PET-OMAD-S (machine-learned potential) gives monoclinic hafnium dioxide (-1.5% (001) biaxial strain) a strain energy of 6.863 meV/atom and a mean in-plane stress σ_∥ (positive = tensile) of -6.317 GPa.

Stillinger-Weber (force field) predicts that ordered Cd0.8Zn0.2S (space group I-4m2, no. 119) (-0.8% (001) biaxial strain) has a strain energy of 1.185 meV/atom and a mean in-plane stress σ_∥ (positive = tensile) of -1.009 GPa.

GGA-PBEsol predicts that Sc3P2Bi (space group P6_3/mmc, no. 194) (under uniaxial strain of -4.5% in the [0001] direction) has a strain energy of 13.15 meV/atom and an axial stress under uniaxial loading (tensile positive) of -4.327 GPa.

r²SCAN gives ordered In0.6Ga0.4As0.6Sb0.4 (space group Imm2, no. 44) (under uniaxial strain of +3% in the [010] direction) a strain energy of 6.058 meV/atom and an axial stress under uniaxial loading (tensile positive) of 2.260 GPa.